Calculated properties

Q: What does PBE give for Y2BiNbO7 (yttrium bismuth niobium oxide) (space group Imma, orthorhombic)?
A: The volume is 14 Å³/atom.

Task: estimate the EAM (force field) result for PdNi7 (space group C2/m).
Answer: bulk modulus 175 GPa

Q: What does CHGNet 0.3.0 (machine-learned potential) give for ordered PbSe0.25Te0.75 (space group R-3m, rhombohedral) (-2.4% isotropic strain within the (0001) plane)?
A: The volume is 34 Å³/atom.

Task: estimate the GFN1-xTB (tight binding) result for tungsten disulfide (WS2) (space group Pa-3, cubic) (at a pressure of 0.5 GPa).
Answer: density of states within about 0.4 eV of the Fermi level 1.272 states/eV per atom and enthalpy relative to the R3m structure 424.9 meV/atom

Q: What does PBEsol give for SnZr2CGe2 (space group I-4m2, tetragonal) (-4.5% isotropic strain within the (001) plane)?
A: The volume is 23 Å³/atom.

Task: estimate the AM05 result for ordered Ta0.5Nb0.5B (space group Amm2, orthorhombic) (shear strain of +2.25% between the [001] and [100] directions).
Answer: density of states within about 0.2 eV of the Fermi level 0.221 states/eV per atom and mean Fermi velocity 6.138 10⁵ m/s

Task: estimate the PBE result for ordered Hf0.25Zr0.25Ti0.5O2 (space group C222, orthorhombic) (-1.5% axial strain in the [010] direction) (remark: doubtful).
Answer: hole mass (harmonic mean over directions) 2.506 m_e

Task: estimate the r2SCAN result for ordered Sr0.5Ca0.5TiO3 (space group I-42m, tetragonal) (-2.4% isotropic strain within the (001) plane).
Answer: hole mass (harmonic mean over directions) 1.065 m_e, energy relative to the unstrained cell 14.10 meV/atom and mean in-plane stress, positive in tension -8.396 GPa

Q: What does PET-OMat-S (machine-learned potential) give for Cd3Be2S5 (cadmium beryllium sulfide) (space group R3m, rhombohedral) (remark: without LO-TO splitting)?
A: The highest zone-center phonon frequency is 619 cm-1.

Task: estimate the PBEsol result for CaPbTi2O6 (calcium lead titanium oxide) (space group P4mm, tetragonal) (remark: without LO-TO splitting).
Answer: highest zone-center phonon frequency 787 cm-1

Task: estimate the PBEsol result for wurtzite magnesium sulfide.
Answer: elastic constant C33 69.80 GPa, elastic constant C44 17.80 GPa, Poisson's ratio (Hill average) 0.362, longitudinal speed of sound in a polycrystal 6.204 km/s, transverse speed of sound in a polycrystal 2.885 km/s and elastic Debye temperature 339.6 K

Task: estimate the PBEsol result for ordered Sn0.5Ge0.5 (space group R-3m, rhombohedral) (+3% biaxial (0001) strain at constant perpendicular cell length) (remark: doubtful: the k-mesh, or the interpolation on it, may be too coarse).
Answer: density of states within about 0.2 eV of the Fermi level 0.072 states/eV per atom

Q: What does LDA give for ordered TlMg0.5Zn0.5H3 (space group Fm-3m, cubic) (remark: doubtful)?
A: The hole mass (harmonic mean over directions) is 0.675 m_e.

Q: What does PBE give for the Mo-Al compound Mo3Al5 (space group Pmmm, orthorhombic) (in the Ti3Al5 lattice)?
A: The density of states within about 0.2 eV of the Fermi level is 0.893 states/eV per atom.

Task: estimate the PBEsol result for ordered PbS0.75Te0.25 (space group Cm, monoclinic).
Answer: volume 33 Å³/atom

Task: estimate the PBEsol result for the Ru-Co compound RuCo (space group R-3m, rhombohedral) (remark: not the ground state).
Answer: formation energy 0.2 eV/atom

Q: What does rSCAN give for Sn2PbSi (tin lead silicide) (space group R3m, rhombohedral)?
A: The formation energy is 0.2 eV/atom.

Q: What does HSE06@PBE give for ordered In0.4Al0.6P (space group Imm2, orthorhombic) (+2% isotropic strain within the (100) plane)?
A: The calculated smallest direct gap is 1.828 eV.

Q: What does MACE-MPA-0 (machine-learned potential) give for the W-Nb compound W4Nb3 (space group C2/m, monoclinic) (remark: without LO-TO splitting)?
A: The highest zone-center phonon frequency is 261 cm-1.

Q: What does PBE give for La2FeNiGa4 (space group Amm2) (+1.2% biaxial strain in the (001) plane)?
A: The net magnetic moment is 0.3 μB/atom.

Q: What does r2SCAN give for Sc4InN5 (space group I4/m) (+2% biaxial strain in the (001) plane)?
A: The volume is 12 Å³/atom.

Q: What does PBE0@PBE give for Cd3Mg3S5Te (space group P3m1, trigonal) (shear strain of +6.75% between the [0001] and [1-100] directions)?
A: The calculated band gap is 1.6 eV.

Q: What does PBE give for ordered Sb0.5P0.5AsAl (space group Cm, monoclinic)?
A: The mean distance from the Sb site to its 4 nearest neighbours is 2.772 Å.

Task: estimate the PBE result for the Zn-Ti-Rh compound ZnTiRh2 (space group Fm-3m, cubic).
Answer: mean Fermi velocity 4.351 10⁵ m/s